At the rVV10 level, a sheet of manganese platinum oxide (MnPt3O8) (R-3m, No. 166) (1-layer) (remark: not the ground state) shows an ionization potential (IP) of 7.3 eV.